Calculated properties

| Crystal | Symmetry | Theory | Result |
|---|---|---|---|
| tetragonal FeNi6Pt | P4/mmm, tetragonal | r2SCAN | μ0M 1.00 T; DOS spin polarization at EF -70 % |
| C6H6CuN8O4 | P21/c | r2SCAN+rVV10 | μ0M 0.047 T |
| Rb2NiFeSe4 | Fddd | r2SCAN+rVV10 | μ0M 0.10 T |
| Cs3Pu3SnS8 | R-3m | r2SCAN+rVV10 | μ0M 0.36 T; DOS spin polarization at EF 84 % |
| triclinic Cr2Ti3Sb(PO4)6 | P1, triclinic | r2SCAN+U | μ0M 0.18 T |
| Ni6PtSb | Fm-3m | r2SCAN | μ0M 0.43 T; DOS spin polarization at EF -52 % |
| Zn2NiMn3O8 | C2/m | r2SCAN+U | μ0M 0.72 T |
| Nb5W4Mn | P4/mmm | r2SCAN | μ0M 0.066 T; DOS spin polarization at EF -16 % |